Crystal  Symmetry  System  Theory  Result
Li$_{2}$CdGeSe$_{2}$Te$_{2}$  No. 42  +1% biaxial strain in the (010) plane  LDA  theoretical minimum direct band gap 0.457 eV
HfTa5N6  P-6m2  -  r2SCAN  D$_{calc}$ 15.05 g/cm3; mean nearest-neighbor separation 2.205 Å; unit-cell parameter a 2.973 Å; lattice constant c 16.83 Å; mean distance d$_{avg}$ of the 6 nearest atoms from the Ta site 2.209 Å